Computed values

r2SCAN+rVV10 predicts that the reaction Te-O + H2O → Te-OH + H-O of one molecule with one Te-O bond in amorphous TeO2 (at one 2.13 Å bond picked for a low transition state, with the attacked Te bonded to 4 O, and the leaving O to 2 Te at an angle of 112° to the bond, in the product) (remark: a learned potential made the glass) has a Te···O separation of the attacked centre and the leaving atom of 2.87 Å, a distance between the attacked Te and the O of the molecule of 1.95 Å, a r(O_mol···H_transferred) of 3.50 Å and a leaving O–transferred H separation of 0.98 Å.